First-principles data

| compound | space group | case | theory | remark | result |
|---|---|---|---|---|---|
| V_Si near the Al2O3/Si(001) interface | - | 3.0 Å into the Si from interface 2, the lower (001) face of Si against Al2O3, at a site bonded to 4 Si | DFT-HSE06 | one site in one model; a broken-symmetry spin state; this method missed its lab check; includes rebonding | ε_vert(0→-1) − E_V(Si) 0.99 eV; lattice relaxation energy following the vertical 0 → -1 transition 0.30 eV; ε_vert(-1→0) − E_V(Si) 0.07 eV; lattice relaxation energy following the vertical -1 → 0 transition 0.62 eV; 1D configuration coordinate offset ΔQ, charge states 0/-1 12.6 amu^½ Å |
| defect complex of an oxygen vacancy and an added nitrogen atom near the a-Al2O3/a-InGaZnO4 heterointerface | - | 6.6 Å into the amorphous InGaZnO4 from interface 2 | DFT-HSE06 | one site in one model; the glass itself may hold the carrier; the defect moves or rebonds away from this site; includes a wider rearrangement of the stack; an unsure charge correction; this method missed its lab check | Fermi level above the amorphous InGaZnO4 VBM at which charge states +5 and -1 have equal formation energy 2.03 eV |
| monoclinic hafnium oxide | #14 | interstitial Ta atom (Ta_i), charge +3, atom: Ta with 7 O at 2.03 to 2.35 Å and 1 Hf at 2.52 Å, part of the defect | DFT-r2SCAN | the ground state's spin is unsure | ground-state Bader charge of Ta 2.17 e |
| ZnO (zinc oxide) | - | Si-Cu pair (Si_Zn–Cu_Zn), charge +2, C1 symmetry, local vibrational mode: the 4th highest of 4, mostly of atoms other than the defect's Si | DFT-r2SCAN | its lab check passed, but had no case like this | harmonic frequency 771 cm⁻¹; harmonic wavenumber for ²⁸Si → ³⁰Si isotopic substitution at the Si atom of the defect 771 cm⁻¹ |
| one niobium atom on an unsupported 1T-HfS2 monolayer with two sulfur vacancies, one on each side, at the closest possible distance | - | - | rev-vdW-DF2 on r2SCAN+rVV10 geometries | the same calculation in r2SCAN+rVV10 missed its lab check | E_b at the lowest-energy site, relative to the free atom (positive = bound) 5.73 eV; energy at the top of the pass-through barrier, relative to the atom far from the sheet -3.98 eV; most favourable site energy, adatom on the perfect sheet taken as zero -0.47 eV; E_TS for penetration vs. adatom on the pristine sheet 1.29 eV |
| GaSe/ZrSSe van der Waals heterostructure with GaSe below and ZrSSe above, AbbA CbA stacked, ZrSSe sequence Se-Zr-S from the bottom | - | sites lettered from the bottom, anions in capitals, strained to a common lattice | HSE06-D3(BJ) on r2SCAN+rVV10 geometries | not checked against measurements | out-of-plane potential difference (top minus bottom, in vacuum) 9.9 mV |
| non-crystalline In-Zn oxide of metal composition In:Zn = 1:1 | - | O atom (bonded to 1 In and 2 Zn; to 2 In and 2 Zn without the defect; 2.84 Å from the defect) at an O vacancy with one H 3.4 Å away (charge -1; as H on metal; the missing O was bonded to 3 In and 1 Zn; the metals nearest to the vacant site are Zn at 1.6 Å, In at 1.9 Å, In at 1.9 Å, In at 2.8 Å and In at 3.4 Å) | DFT-r2SCAN | not checked against measurements; a learned potential made the glass; it may ionize in a larger cell; metals trap two of the electrons, and in HSE06 such forms are almost never as stable as charge +1; without the cell's charged background, about 0.2 eV higher per unit of positive charge; with the core hole its sign may differ | O 1s binding energy shift in the initial-state approximation, relative to the O mean in the pristine film -0.29 eV; change in the atom's initial-state O 1s binding energy on introducing the defect 0.03 eV |
| MoP (molybdenum phosphide) | #187 | migration of the Cd interstitial | optB86b-vdW on r2SCAN geometries | not checked against measurements | activation energy for migration within the (001) plane 1.22 eV; migration barrier in all three dimensions 2.22 eV; highest saddle-point energy along the Cd diffusion path relative to bulk Cd 8.99 eV; energy cost of the true interstitial over the most stable form, where it replaces a host atom on its site 0.97 eV; migration barrier for purely interstitial diffusion, without occupying a host lattice site 1.25 eV |